DFT results

KPtSb [P6₃/mmc, hexagonal] / r2SCAN+rVV10 / volume: 29.5 Å³/atom
MnCoRhGe [F-43m, cubic] / r2SCAN meta-GGA / volume: 12.8 Å³/atom
Cs2AgNbSe4 [Fddd] / r2SCAN+rVV10 / bulk modulus: 18 GPa
Cs2AuICl6 [P21/c] / r2SCAN+rVV10 / net moment: 0.00 μB/atom
beta-zinc diphosphide [P2₁/c, monoclinic] / r2SCAN+rVV10 / density: 3.63 g/cm³ / energy above competing phases: -108 meV/atom / cohesive energy: 3.24 eV/atom; vs measured: density 3.55 g/cm³ (β, monoclinic)
LiMnCo2 [Fm-3m] / r2SCAN+rVV10 / density: 6.78 g/cm³ / cohesive energy: 3.48 eV/atom / states at Fermi level: 0.83 per eV per atom
ZrCoZnAl₄ [P4/mmm, tetragonal] / r2SCAN meta-GGA / energy of formation: -0.49 eV/atom
CoFe₃Mo₄O₁₆ [Cm, monoclinic] / r2SCAN+U / volume: 13.7 Å³/atom
PH3 [R3m] / r2SCAN+D4 / energy of formation: -0.01 eV/atom
GaSBr [P3m1, trigonal] / r2SCAN+rVV10 / exfoliation energy: 14.8 meV/Å²
Cs₂CuTaS₄ [Fddd, orthorhombic] / r2SCAN+rVV10 / energy of formation: -1.31 eV/atom
Li₃GeVO₅ [C2/m, monoclinic], double counting: following, kelvin: 600 / PBEsol+DMFT at 600 K / magnetic ions' share of the states at the poorer edge of the gap by DMFT, taken as 0 if there is no gap or a wide band sets it: 87 %